* VIr2Zn (P4/mmm): r2SCAN V/N 13.7 Å3/atom
* cubic HfV<sub>2</sub>O<sub>7</sub> (#205), Sb<sub>Hf</sub>, 1 in 4: TM calculated max. energy gap near E<sub>F</sub> 2.582 eV, calculated HOMO-LUMO gap 0.000 eV
* Cu<sub>2</sub>HfS<sub>2</sub>Se (#12): vdW-DF3-opt2 (remark: doubtful) electron effective mass 0.97 m₀
* Al<sub>3</sub>GaInSb<sub>5</sub> (11-20) surface (#160), 6.6 Å film: HSE06 average nearest-neighbor distance 2.673 Å, slab thickness between the outermost nuclei 5.224 Å, shortest nearest-neighbor distance 2.640 Å
* V<sub>5</sub>Mo<sub>3</sub> (#123), Hf<sub>Mo</sub> (site 2 of 2), 1 in 12: PBEsol density of states within about 0.4 eV of the Fermi energy 1.155 states/eV per atom
* La<sub>2</sub>AuGa<sub>7</sub> (#115), Ag<sub>Au</sub>, 1 in 4: AM05 density of states within about 0.4 eV of the Fermi energy 0.317 states/eV per atom
* TiTa<sub>2</sub>Nb<sub>2</sub>(100) surface (#12), 6.7 Å film: r2SCAN average nearest-neighbor distance 2.719 Å, slab thickness between the outermost nuclei 4.980 Å, shortest nearest-neighbor distance 2.704 Å
* Ag<sub>2</sub>SnSe<sub>2</sub>Te (#36): PBEsol frequency of the lowest Γ-point optical mode (negative values denote imaginary frequencies) 20.33 cm-1
* In<sub>2</sub>GaAl<sub>3</sub>As<sub>6</sub> (#157), In<sub>Al</sub> (q = 0), 36-atom cell, from the pure elements: LDA (remark: doubtful: it includes the strain energy of another functional's geometry) formation energy E<sub>f</sub> 0.42 eV
* Al<sub>2</sub>O<sub>3</sub> (#6), V<sub>Al</sub> (q = 0) (site 5 of 6), 30-atom cell, Al-rich: LDA (remark: doubtful: it includes the strain energy of another functional's geometry) formation energy E<sub>f</sub> 12.63 eV
* At, two-dimensional (2D) nanosheet: LDA VBM depth below vacuum 6.11 eV
* Cs<sub>3</sub>RbRhO<sub>4</sub> (#8): MACE-MPA-0 (machine-learned potential) Hill-averaged shear modulus G<sub>H</sub> 8.69 GPa, Hill-averaged Young's modulus 23.01 GPa, maximum zone-centre vibrational frequency of the computational cell 613.4 cm-1, formation energy referenced to the C2/m phases of Cs<sub>4</sub>RhO<sub>4</sub> and Rb<sub>4</sub>RhO<sub>4</sub> 2.045 meV atom⁻¹, Voigt-Reuss-Hill Poisson ratio ν<sub>VRH</sub> 0.324, longitudinal sound speed in the polycrystalline material 2.634 km s⁻¹